| formula | symmetry | method | remark | formation energy referenced to the P-6m2 phases of ZrCr6P4 and ZrMo6P4 [meV/atom] |
|---|---|---|---|---|
| zirconium chromium molybdenum phosphide ZrCrMo5P4 | Amm2 | r²SCAN | doubtful | -35.65 |
| zirconium chromium molybdenum phosphide ZrCr3Mo3P4 | P-6m2 | r²SCAN | doubtful | -55.93 |